First-principles data

Al<sub>4</sub>AuSr in Cmcm; r2SCAN; reflectivity (450 nm) 63 %; reflectivity (550 nm) 61 %; reflectivity (633 nm) 61 %; reflectivity (650 nm) 61 %
C18H17FO2S in P-1; r²SCAN+rVV10 shifted to the HSE06 gap; energy at which direct absorption first reaches 1 per micrometre 4.35 eV; computed E<sub>onset</sub> − E<sub>g</sub> 0.04 eV; energy at which direct absorption first reaches 10 per micrometre 4.58 eV; direct-transition absorption coefficient α(589 nm) 0.00 per μm; theoretical maximum power conversion efficiency of a 0.5 μm thick solar cell from direct absorption 0.0 %
SrCrO4 in Cmcm; r2SCAN; avg. Bader charge (Sr) 1.70 e; avg. Bader charge (Cr) 2.19 e; avg. Bader charge (O) -0.97 e
GaLa<sub>2</sub>Ge in P2<sub>1</sub>/m; r2SCAN; La 5d projected DOS at the Fermi level (states/eV per La atom) 0.50; La 4f projected DOS at the Fermi level (states/eV per La atom) 0.046; Ga 4s projected DOS at the Fermi level (states/eV per Ga atom) 0.006; Ga 4p projected DOS at the Fermi level (states/eV per Ga atom) 0.11; Ge 4s projected DOS at the Fermi level (states/eV per Ge atom) 0.005; Ge 4p projected DOS at the Fermi level (states/eV per Ge atom) 0.092